Computed values

formula & case & functional & remark & result \\
\hline
amorphous HfO$_{2}$ with 6.7 OH per 100 Å² of surface & reaction O-H* + Hf(NMe2)4 → O-Hf(NMe2)3* + HNMe2 (Hf(NMe2)4 = tetrakis(dimethylamido)hafnium) at a full inhibitor layer of FC6H4NH2 (bound by FC6H4NH2 + OH* → C6H5NF* + H2O; 3.3 per nm²), 1.19 nm² cell & HSE06-D3(BJ)//r²SCAN+rVV10 & not checked against measurements; a surface atom is drawn up, over an unknown barrier; from a constrained structure, not a true saddle; one patch of a glass that a learned potential made; the inhibitors move aside, over an unknown barrier & transition-state energy referenced to the reactants at infinite separation 0.31 eV; E$_{TS}$ − E$_{IS}$, with the adsorbed state as initial state (IS) 1.16 eV; TS energy on the inhibited surface relative to that on the uninhibited surface, each at its best site 2.36 eV \\
TiN(111), with a full layer of O in the places of the next N, and H on one O in three & reaction O-[C6H11]* + HfCl4 → O-HfCl3* + [C6H11]Cl at a full inhibitor layer of 3-hexyne (bound by hexyne + H* → C6H11*; 3.1 per nm²), 1.62 nm² cell & optB88-vdW//r²SCAN+rVV10 & not checked against measurements; from a constrained structure, not a true saddle & transition-state energy referenced to the reactants at infinite separation 3.99 eV; E$_{TS}$ − E$_{IS}$, with the adsorbed state as initial state (IS) 4.55 eV \\
wurtzite CoO(0001) with 5.7 bridging OH per nm² (a model of cobalt's native oxide) & reaction Ru(tmm)(CO)3 → C7H5O3Ru* + H* (by C-H scission, and then H2O leaves to the gas; Ru(tmm)(CO)3 = tricarbonyl(trimethylenemethane)ruthenium) at a full inhibitor layer of (dimethylamino)trimethylsilane (bound by SiMe3(NMe2) + H* → SiC3H9* + C2H7N; 2.8 per nm²), less one molecule per cell,, 1.40 nm² cell & r²SCAN+rVV10 & not checked against measurements & transition-state energy referenced to the reactants at infinite separation 0.43 eV; E$_{TS}$ − E$_{IS}$, with the adsorbed state as initial state (IS) 1.26 eV; TS energy on the inhibited surface relative to that on the uninhibited surface, each at its best site 0.20 eV; reaction energy from the separated reactants to the adsorbed products -0.05 eV; overall energy change of reaction from isolated reactants to isolated products 0.89 eV \\
bare Cu(110) & reaction Hf(NMe2)4 → C8H23HfN4* + H* (by C-H scission; Hf(NMe2)4 = tetrakis(dimethylamido)hafnium) at a full inhibitor layer of aniline (bound by aniline → C6H6N* + ½ H2; 3.7 per nm²), 1.08 nm² cell & rev-vdW-DF2//r²SCAN+rVV10 & not checked against measurements & transition-state energy referenced to the reactants at infinite separation 0.65 eV; E$_{TS}$ − E$_{IS}$, with the adsorbed state as initial state (IS) 1.31 eV; reaction energy from the separated reactants to the adsorbed products 0.19 eV \\
clean Ru(0001) & reaction Ru(acac)3 → Ru(acac)2* + acac* (Ru(acac)3 = tris(acetylacetonato)ruthenium) at a full inhibitor layer of butanethiol (bound by BuSH → C4H9S* + ½ H2; 5.7 per nm²), 1.57 nm² cell & rev-vdW-DF2//r²SCAN+rVV10 & not checked against measurements; a surface atom is drawn up, over an unknown barrier; from a constrained structure, not a true saddle & transition-state energy referenced to the reactants at infinite separation 6.40 eV; E$_{TS}$ − E$_{IS}$, with the adsorbed state as initial state (IS) 7.10 eV; TS energy on the inhibited surface relative to that on the uninhibited surface, each at its best site 9.53 eV \\
amorphous Si$_{3}$N$_{4}$ surface with 4.3 NH$_{2}$ nm⁻² and 4.3 NH nm⁻² & reaction N-H* + SiHCl3 → N-SiHCl2* + HCl, 1.16 nm² cell & HSE06-D3(BJ)//r²SCAN+rVV10 & r2SCAN+rVV10 missed its lab check on barriers; a lower path may exist; an adduct forms first, over the path's highest saddle; its edge-sharing tetrahedra may be unusually reactive; one patch of a glass that a learned potential made; the slab has a lower form & transition-state energy (relative to the separated reactants, after an earlier step) -0.58 eV; transition-state energy of an earlier step on adsorption (relative to the separated reactants) -0.40 eV \\
amorphous Al$_{2}$O$_{3}$ with 7.2 OH per 100 Å² of surface & reaction O-H* + MoCl5 → O-MoCl4* + HCl at a full inhibitor layer of pinacolborane (bound by HBpin + H* → BC6H12O2* + H2; 2.7 per nm²), less one molecule per cell,, 1.11 nm² cell & HSE06-D3(BJ)//r²SCAN+rVV10 & not checked against measurements; one patch of a glass that a learned potential made; the slab has a lower form & transition-state energy referenced to the reactants at infinite separation -0.42 eV; E$_{TS}$ − E$_{IS}$, with the adsorbed state as initial state (IS) 1.05 eV; TS energy on the inhibited surface relative to that on the uninhibited surface, each at its best site 1.03 eV; reaction energy from the separated reactants to the adsorbed products -1.35 eV; overall energy change of reaction from isolated reactants to isolated products -1.60 eV \\
amorphous SiO$_{2}$ with 4.1 OH per 100 Å² of surface & reaction O-H* + LaCp3 → O-La(C5H5)2* + CpH (LaCp3 = tris(cyclopentadienyl)lanthanum) at a full inhibitor layer of (dimethylamino)trimethylsilane (bound by SiMe3(NMe2) + H* → SiC3H9* + C2H7N; 2.8 per nm²), 1.45 nm² cell & optB88-vdW//r²SCAN+rVV10 & not checked against measurements; a spectator ligand has slipped on or left its metal; one patch of a glass that a learned potential made; the slab has a lower form & transition-state energy referenced to the reactants at infinite separation 1.78 eV; TS energy on the inhibited surface relative to that on the uninhibited surface, each at its best site 2.91 eV; reaction energy from the separated reactants to the adsorbed products 1.29 eV \\